Calculated properties

| Formula | Space group | Case | Functional | d_min(Fe–P), q = 0 [Å] | off-centre displacement of the Fe atom at charge 0 [Å] | d_min(Fe–P), q = -1 [Å] | off-centre displacement of the Fe atom at charge -1 [Å] |
|---|---|---|---|---|---|---|---|
| Ga3AlP4 | P-43m | Fe on Al's site, an ordered alloy | HSE06 | 2.36 | 0.00 | 2.36 | 0.00 |